Simulation summary

Formula; Space group; Case; Theory; Remark; Result; measured
MnNi3; R-3m; -; AM05; -; "DOS within ~0.4 eV of EF 1.235 states/eV per atom; spin polarization around the Fermi energy 9.88 %; maximum local spin moment 3.153 μB"; MnNi3 (Cu3Au type, ordered, Pm-3m): ordered moment 3.18 μB (for Mn, 298 K, neutron diffraction)
AlRu3Ti2; P4/mmm, no. 123; biaxially strained by +1.2% in the (001) plane; r2SCAN+SOC; doubtful; DOS within ~0.2 eV of EF 0.433 states/eV per atom; -